First-principles data

r²SCAN on r²SCAN+rVV10 geometries predicts that a free-standing (001) film of 6 cation layers cut from monoclinic (P21/c) HfO2 (2×1 cell, bare, doped with 1 Si for Hf per 53 Å² cell, dopants in the middle layers) (remark: not checked against measurements) has a Si incorporation energy with uptake of α-cristobalite SiO2 and release of monoclinic HfO₂ of 1.734 eV per Si and a size of the change in the vacuum-level discontinuity caused by doping of 0.13 eV.
PBEsol on r²SCAN+rVV10 geometries predicts that a vacuum-separated Hf₀.₅Zr₀.₅O₂ (001) slab containing 6 cation planes and constructed from the non-centrosymmetric orthorhombic structure (space group Pca2_1) (polar axis c, Hf and Zr in alternate planes, 1×2 cell, with 2 × (OH⁻ added on the positive face and H⁺ added on the negative face), doped with 1 Si for Hf per 53 Å² cell, dopants in the outermost cation layer at the polarization's negative face) (remark: not checked against measurements; includes a lasting rearrangement of the host) has a Si incorporation energy with uptake of α-cristobalite SiO2 and release of monoclinic HfO₂ of -0.749 eV per Si.
PBEsol on r²SCAN+rVV10 geometries predicts that a vacuum-separated ZrO₂ (100) slab containing 6 cation planes and constructed from the non-centrosymmetric orthorhombic structure (space group Pca2_1) (polar axis c, 1×2 cell, bare, doped with 1 Si for Zr per 51 Å² cell, dopants in the middle layers) (remark: not checked against measurements; includes the doped film's leaving its phase) has a Si incorporation energy with uptake of α-cristobalite SiO2 and release of monoclinic ZrO₂ of 0.211 eV per Si and a size of the change in the vacuum-level discontinuity caused by doping of 0.03 eV.